Computed values

crystal, symmetry, method, result
NiIrBi₆, No. 12, r2SCAN+rVV10, DOS at EF with SOC 0.47 per eV per atom
RbTl2UI6, R3, r2SCAN+U, U 5f PDOS per atom integrated over occupied states 3.2; occupied U 5f band centre relative to the VBM -0.12 eV; I 5p PDOS per atom integrated over occupied states 5.4; occupied I 5p band centre relative to the VBM -2.34 eV